First-principles data

formula  space group  case  functional  remark  result
ordered Ga0.5Al0.5As0.25P0.75  #42  -  rSCAN  -  electron effective mass 0.37 electron masses
LiPrTl2  #166  -  WC  doubtful  density of states within about 0.4 eV of the Fermi level 1.744 states/eV per atom
Ba3Ti3O8  #12  -1% [100] uniaxial strain  DFT (PBE)  -  density of states within about 0.4 eV of the Fermi level 0.307 states/eV per atom; spin polarisation near the Fermi level 43.65 %; largest spin moment on one atom 0.472 μB; energy relative to the unstrained cell 0.915 meV/atom; uniaxial stress, positive in tension -1.875 GPa
CaZnO2  R-3m  -  DFT (PBEsol)  doubtful  hole mass (harmonic mean over directions) 0.893 m_e
Bi2SSe2  -  sheet  DFT (PBE)  -  ionization energy 6.02 eV
In2PbP2  #63  -0.8% [100] uniaxial strain  DFT (PBEsol)  -  lattice constant a 3.199 Å; lattice constant b 13.34 Å; lattice constant c 11.30 Å; density 6.869 g/cm³; mean distance to the nearest neighbour 2.570 Å; shortest distance from In to its first shell of neighbours 2.638 Å
CuSn2ZnO4  P4mm  -  rev-vdW-DF2  -  density of states within about 0.2 eV of the Fermi level 0.287 states/eV per atom
Al4SbPS3  #187  under an applied pressure of 4 GPa  DFT (PBE)  -  lattice constant a 7.569 Å; lattice constant c 3.633 Å; density 3.288 g/cm³; mean distance to the nearest neighbour 2.419 Å; shortest distance from P to its first shell of neighbours 2.319 Å; longest distance from P to its first shell of neighbours 2.319 Å
CaH2O2  #164  (0001) plane strained biaxially by +1.5%, remaining dimensions unchanged  PBE+D3(BJ)  -  hole mass (harmonic mean over directions) 1.283 m_e; energy relative to the unstrained cell 1.516 meV/atom; mean in-plane stress, positive in tension 1.992 GPa
TiPtS2Se2  #10  -  rev-vdW-DF2  doubtful: the gap is so narrow that the bands may be inverted  hole mass (harmonic mean over directions) 0.395 m_e
NbPt3S6Se2  #10  -  r²SCAN+rVV10  doubtful  density of states within about 0.4 eV of the Fermi level 0.333 states/eV per atom
PtS2  Pnnm  -  LAK  -  density of states within about 0.2 eV of the Fermi level 0.281 states/eV per atom